Simulation summary

With PET-OMat-S (machine-learned potential), we obtain for Al3 Mo1 Sc2 [R-3m] (remark: without LO-TO splitting) a highest phonon wavenumber at q = 0 (without LO–TO splitting) of 436 cm-1.
Calculations on ordered Ga0.5Al0.5BN2 [Amm2] (under biaxial strain of -2.25% in the (001) plane) with optB86b-vdW yield a volume per atom of 8.1 Å3/atom.